Ni9PdCo3Fe3 (Pm); DFT-HSE06; density of states within about 0.4 eV of the Fermi level: 0.285 states/eV per atom; spin polarisation near the Fermi level: -31.98 %; largest spin moment on one atom: 3.407 μB
Al3Cu2Pt3 (P4mm), neutral missing Cu atom (next to 4 Al and 8 Pt), 32-atom cell; HSEsol; density of states within about 0.4 eV of the Fermi level: 0.289 states/eV per atom
CuPtTi2 (P4/mmm), neutral missing Cu atom, 32-atom cell; DFT-r2SCAN; density of states within about 0.4 eV of the Fermi level: 1.125 states/eV per atom
Nb14WMn (P4/mmm), neutral Mn-on-Nb antisite (site 4 of 5), 32-atom cell; DFT-r2SCAN; density of states within about 0.4 eV of the Fermi level: 1.121 states/eV per atom
Mn5Si3-type Zr5Si3 (P63/mcm), Au substituting for Zr (8-fold site), 1 in 20; DFT-r2SCAN; density of states within about 0.4 eV of the Fermi level: 0.525 states/eV per atom
LaPt4Ag (F-43m), Au substituting for Ag, 1 in 4; DFT-PBEsol; density of states within about 0.4 eV of the Fermi level: 0.562 states/eV per atom
Ta15Nb (Cmmm); DFT-PBEsol; density of states within about 0.4 eV of the Fermi level: 1.331 states/eV per atom
Nb3CN2 (P-6m2), O substituting for N (site 2 of 3), 1 in 16; DFT-PBEsol; density of states within about 0.4 eV of the Fermi level: 0.363 states/eV per atom
B1 InAs, In-site Zr, 1 in 16; DFT-PBEsol; density of states within about 0.4 eV of the Fermi level: 0.504 states/eV per atom
CoPtGe2 (P21/m); DFT (LDA); density of states within about 0.4 eV of the Fermi level: 0.345 states/eV per atom
β-SnLi, neutral missing Sn atom (site 2 of 2), 24-atom cell; MGGAC; density of states within about 0.4 eV of the Fermi level: 0.245 states/eV per atom
ordered Zr0.5Ti0.5Se2 (P2/m), Se-site C (next to 1 Ti and 2 Zr), 1 in 16; rVV10; density of states within about 0.4 eV of the Fermi level: 0.341 states/eV per atom
V2W2S5Te3 (P3m1), W-site Sb (next to 6 Te), 1 in 6; r2SCAN+D3(BJ); density of states within about 0.4 eV of the Fermi level: 0.386 states/eV per atom; spin polarisation near the Fermi level: -5.91 %; net spin moment of the cell: 5.848 μB; largest spin moment on one atom: 1.110 μB
W5Nb11 (Pm-3m), neutral C at an interstitial site, 32-atom cell; r2SCAN+SOC; density of states within about 0.4 eV of the Fermi level: 0.862 states/eV per atom
BiZnAg (C2/m), Zn-site Cu, 1 in 8; DFT-PBEsol; density of states within about 0.4 eV of the Fermi level: 0.267 states/eV per atom
SnZnCa2 (P4/mmm), neutral missing Sn atom, 32-atom cell; vdW-DF2; density of states within about 0.4 eV of the Fermi level: 0.498 states/eV per atom